Calculated properties

Within DFT (r2SCAN), NaH2PO4·2H2O (P212121) is found to have a hole mass (along b) of 17 m_e, a hole mass (along a) of 30 m_e and a hole mass (along c) of 32 m_e. CoCu₂LaBa₂O₇ (Pmmm, orthorhombic) was studied in r²SCAN+U, where its hole mass (along b) equals 0.42 m_e and its hole mass (along a) equals 0.44 m_e. AgLaF₄ (P4/mmm, tetragonal) was studied in DFT (r2SCAN), where its hole mass (in the ab plane) equals 8.7 m_e and its hole mass (along c) equals 20 m_e. BaMnTcO6 (P312) was studied in r²SCAN+U, where its hole mass (in the ab plane) equals 28 m_e. C₁₂H₈O₄ (C2/c, monoclinic) was studied in r²SCAN+rVV10, where its hole mass (at 17° from a) equals 0.83 m_e and its hole mass (at 17° from the normal to the ab plane) equals 1.2 m_e. Within DFT (r2SCAN), Li₄PN₃ (Cc, monoclinic) is found to have a hole mass (along b) of 1.7 m_e and a hole mass (at 2° from a) of 5.4 m_e. Within DFT (r2SCAN), RbTeF5 (Pnma) is found to have a hole mass (along b) of 15 m_e. Within r²SCAN+rVV10, SnCu₂Cl₆ (R3̄, rhombohedral) is found to have a hole mass (in the ab plane) of 3.2 m_e and a hole mass (along c) of 42 m_e. Within r²SCAN+U+rVV10, RbGeVBr₆ (P312, trigonal) is found to have a hole mass (in the ab plane) of 2.7 m_e and a hole mass (along c) of 17 m_e. Within DFT (r2SCAN), Ba3ReO5Cl2 (Cmcm) is found to have a hole mass (along c) of 12 m_e. NpCuTl₂Cl₈ (P2/m, monoclinic) was studied in r²SCAN+rVV10, where its hole mass (at 8° from the normal to the bc plane) equals 1.7 m_e, its hole mass (at 8° from c) equals 5.0 m_e and its hole mass (along b) equals 5.5 m_e. YAcPuO6 (P-31c) was studied in DFT (r2SCAN), where its hole mass (in the ab plane) equals 9.7 m_e and its hole mass (along c) equals 10 m_e. Within r²SCAN+rVV10, MgBaSbF (P4/nmm, tetragonal) is found to have a hole mass (in the ab plane) of 0.41 m_e. Within r²SCAN+U, TaHfFeO₆ (P4₂nm, tetragonal) is found to have a hole mass (in the ab plane) of 2.0 m_e and a hole mass (along c) of 2.5 m_e. MnCa₅Br₁₂ (C2/m, monoclinic) was studied in r²SCAN+U+rVV10, where its hole mass (at 3° from a) equals 24 m_e and its hole mass (along b) equals 29 m_e. Within r²SCAN+rVV10, Nb₂Cs₃AsSe₁₁ (Cc, monoclinic) is found to have a hole mass (along [10−1]) of 1.4 m_e, a hole mass (along b) of 11 m_e and a hole mass (at 23° from [101]) of 13 m_e. Within r²SCAN+rVV10, MgCdSe2 (P3m1) is found to have a hole mass (in the ab plane) of 1.8 m_e and a hole mass (along c) of 1.7 m_e. Within r²SCAN+rVV10, C₁₄H₉MnO₇ (P1̄, triclinic) is found to have a hole mass (at 2° from c) of 26 m_e. Within DFT (r2SCAN), Cu₃BaO₄ (Cmmm, orthorhombic) is found to have a hole mass (along a) of 0.59 m_e and a hole mass (along b) of 1.1 m_e. Ga₃FrCl₈ (C2/m, monoclinic) was studied in r²SCAN+rVV10, where its hole mass (along b) equals 2.6 m_e and its hole mass (along a) equals 12 m_e. Within DFT (r2SCAN), Zn₂BaF₆ (C2/m, monoclinic) is found to have a hole mass (at 14° from the normal to the bc plane) of 8.4 m_e and a hole mass (along b) of 8.6 m_e. C₁₆H₁₈OS (P1̄, triclinic) was studied in r²SCAN+rVV10, where its hole mass (at 4° from the normal to the bc plane) equals 7.8 m_e and its hole mass (at 2° from b) equals 15 m_e. CuPrS₂ (P2₁/c, monoclinic) was studied in DFT (r2SCAN), where its hole mass (at 8° from [101]) equals 0.36 m_e, its hole mass (at 11° from [10−1]) equals 1.2 m_e and its hole mass (along b) equals 1.7 m_e. Sn₅O₆ (P2₁/c, monoclinic) was studied in r²SCAN+rVV10, where its hole mass (at 7° from the normal to the bc plane) equals 0.54 m_e, its hole mass (along b) equals 0.67 m_e and its hole mass (at 7° from c) equals 2.7 m_e. Within r²SCAN+rVV10, YAgCl4 (P2/m) is found to have a hole mass (along b) of 1.3 m_e and a hole mass (at 2° from c) of 4.8 m_e. Within r²SCAN+rVV10, NpAuRbTe₃ (Cmcm, orthorhombic) is found to have a hole mass (along a) of 0.52 m_e and a hole mass (along c) of 2.7 m_e. Within r²SCAN+rVV10, Au₂CaF₁₂ (C2, monoclinic) is found to have a hole mass (at 7° from a) of 5.8 m_e, a hole mass (at 7° from the normal to the ab plane) of 18 m_e and a hole mass (along b) of 21 m_e. Bi2Cu(SeO3)4 (P21/c) was studied in DFT (r2SCAN), where its hole mass (at 3° from c) equals 4.1 m_e, its hole mass (along b) equals 5.7 m_e and its hole mass (at 3° from the normal to the bc plane) equals 41 m_e. SnBiSe (P3m1, trigonal) was studied in r²SCAN+rVV10, where its hole mass (in the ab plane) equals 0.17 m_e and its hole mass (along c) equals 0.85 m_e. Within r²SCAN+rVV10, AlPTe₄ (P4̄2c, tetragonal) is found to have a hole mass (in the ab plane) of 1.9 m_e and a hole mass (along c) of 0.36 m_e. IrFr₂F₆ (I4/mmm, tetragonal) was studied in DFT (r2SCAN), where its hole mass (in the ab plane) equals 44 m_e. ReP₃ (Pnma, orthorhombic) was studied in DFT (r2SCAN), where its hole mass (along a) equals 0.39 m_e, its hole mass (along c) equals 0.64 m_e and its hole mass (along b) equals 0.84 m_e.